Relaxed structures from a DFT study of a free-standing 1.36 nm diameter [010] nanowire of PdSi (Pnma); 34 atoms per repeat

They can include metastable forms, forms that only their symmetry keeps from distorting, and reference structures, such as a clean host or a free molecule. Many lattices were held, and may come from another functional.

A wire (17 Pd and 17 Si atoms), relaxed in PBEsol:
34
Lattice="3.4497 0 0 0 24.4 0 0 -12.2 21.131" pbc="T F F"
Si 2.587 7.357 4.585
Pd 0.862 5.682 5.099
Pd 0.862 8.47 5.835
Pd 0.862 2.856 6.008
Si 2.587 4.48 6.357
Si 2.587 10.199 6.591
Si 0.862 6.555 7.341
Si 0.862 0.986 7.521
Pd 2.587 8.216 8.045
Pd 2.587 2.804 8.158
Pd 2.587 5.523 8.745
Pd 2.587 0.05 8.804
Pd 2.587 10.971 8.852
Si 0.862 9.477 9.425
Si 0.862 3.78 9.514
Si 2.587 7.388 10.336
Si 2.587 1.686 10.49
Pd 0.862 5.642 11.088
Pd 0.862 0.208 11.155
Pd 0.862 11.179 11.204
Pd 0.862 8.37 11.696
Pd 0.862 2.968 11.82
Si 2.587 4.641 12.547
Si 2.587 10.211 12.463
Si 0.862 1.068 13.368
Si 0.862 6.61 13.434
Si 0.862 11.855 13.545
Pd 2.587 8.296 13.917
Pd 2.587 2.787 14.069
Pd 2.587 5.562 14.912
Pd 2.587 10.873 14.921
Si 0.862 3.867 15.369
Si 0.862 9.213 15.712
Si 2.587 7.57 16.302

A wire (17 Pd and 17 Si atoms), relaxed in r2SCAN:
34
Lattice="3.4497 0 0 0 24.4 0 0 -12.2 21.131" pbc="T F F"
Si 2.587 7.351 4.487
Pd 0.862 5.666 5.062
Pd 0.862 8.459 5.766
Pd 0.862 2.825 5.966
Si 2.587 4.464 6.333
Si 2.587 10.219 6.542
Si 0.862 6.574 7.297
Si 0.862 0.933 7.457
Pd 2.587 8.255 8.024
Pd 2.587 2.803 8.151
Pd 2.587 5.542 8.713
Pd 2.587 0.024 8.765
Pd 2.587 11.011 8.806
Si 0.862 9.527 9.429
Si 0.862 3.767 9.513
Si 2.587 7.405 10.315
Si 2.587 1.634 10.477
Pd 0.862 5.626 11.093
Pd 0.862 0.166 11.2
Pd 0.862 11.2 11.241
Pd 0.862 8.37 11.687
Pd 0.862 2.932 11.823
Si 2.587 10.253 12.524
Si 2.587 4.629 12.572
Si 0.862 1.049 13.413
Si 0.862 6.608 13.429
Si 0.862 11.889 13.591
Pd 2.587 8.303 13.946
Pd 2.587 2.795 14.116
Pd 2.587 5.565 14.937
Pd 2.587 10.898 14.972
Si 0.862 3.854 15.451
Si 0.862 9.213 15.806
Si 2.587 7.59 16.324
